{"formula": "Cs10Zr5AsF27", "sg": "Cm", "xc": "r2SCAN", "remark": "without LO-TO splitting", "ω_max(Γ) [cm⁻¹]": 567}